Computed values

B3LYP-D4/C-PCM with no outer waters run on [Nb(O₂)₃(H₂O)]⁻ anion in water, roughly capped octahedral, singlet, ligand bound by 6 O; ligand, in any protonation state: peroxide finished: shortest Nb–O bond distance to the ligand = 1.949 Å, longest bond length from Nb to the ligand's O = 2.005 Å, bond length R(Nb–OH₂) = 2.229 Å